{"compound": "BaCaMg4Bi4", "space_group": "Cmme", "method": "DFT-HSE06", "density [g/cm³]": 5.942, "mean distance to the nearest neighbour [Å]": 3.074, "lattice constant a [Å]": 6.459, "lattice constant b [Å]": 14.91, "lattice constant c [Å]": 12.88, "mean distance from the Bi site to its 4 nearest neighbours [Å]": 2.951}
{"compound": "Ba2AlSnP", "space_group": "P21/m", "method": "DFT-r2SCAN", "density [g/cm³]": 4.234, "mean distance to the nearest neighbour [Å]": 2.720, "lattice constant a [Å]": 7.976, "lattice constant b [Å]": 4.609, "lattice constant c [Å]": 10.11, "β of the conventional cell [°]": 107.6}